Compound, Space group, Case, Functional, Result
Rh2PtCu3, Amm2, +2.25% shear strain between [100] and [010], HSE, theoretical bandgap 0.00 eV
half-Heusler ZrPdSn, -, +1% biaxial strain in the (111) plane, PET-MAD-S 1.6 (machine-learned potential), total energy per atom referenced to zero strain 3.038 meV atom⁻¹; mean in-plane stress σ∥ (positive = tensile) 2.218 GPa